Within LDA, a 5-layer stack of BN in Ab Bc Ca Ac Cb stacking (registry given bottom first, anions in caps) (remark: not checked against measurements) is found to have a VBM energy with the top-side vacuum level set to zero of -5.687 eV and a conduction-band minimum (CBM) measured from the upper-surface vacuum level of -1.861 eV. Within HSE06 on r2SCAN+rVV10 geometries, an antiparallel bilayer of MoS2 in AbA CbC stacking (registry given bottom first, anions in caps) (remark: not checked against measurements) is found to have a valence-band maximum (VBM) at Γ vs. vacuum above the slab of -5.986 eV, a layer-projected weight of the valence band maximum (VBM) on layer 1 from the bottom of 50 %, a layer-projected weight of the valence band maximum (VBM) on layer 2 from the bottom of 50 %, an energy of the conduction band bottom at K with the top-side vacuum level set to zero of -4.222 eV, a projected weight of the lowest-energy conduction band state on layer 1 from the bottom of 50 % and a projected weight of the lowest-energy conduction band state on layer 2 from the bottom of 50 %. 3L WS2 (AbA BaB AbA) (registry given bottom first, anions in caps) was studied in LDA (remark: not checked against measurements), where its VBM energy with the top-side vacuum level set to zero equals -5.376 eV and its conduction-band minimum (CBM) measured from the upper-surface vacuum level equals -4.292 eV. Within r2SCAN+rVV10, a 5-layer stack of WSe2 in AbA CaC BcB AbA BaB stacking (registry given bottom first, anions in caps) (remark: not checked against measurements) is found to have a valence-band maximum (VBM) at Γ vs. vacuum above the slab of -4.998 eV, a layer-projected weight of the valence band maximum (VBM) on layer 1 from the bottom of 16 %, a layer-projected weight of the valence band maximum (VBM) on layer 2 from the bottom of 44 %, a layer-projected weight of the valence band maximum (VBM) on layer 3 from the bottom of 30 %, a layer-projected weight of the valence band maximum (VBM) on layer 4 from the bottom of 9 % and a layer-projected weight of the valence band maximum (VBM) on layer 5 from the bottom of 1 %. Within optB86b-vdW, a parallel bilayer of H-MoTe2 in AbA BcB stacking (under a vertical pressure of 8 GPa, sites lettered from the bottom, anions in capitals) (remark: not checked against measurements) is found to have a VBM energy with the top-side vacuum level set to zero of -4.380 eV and a conduction-band minimum (CBM) measured from the upper-surface vacuum level of -4.124 eV.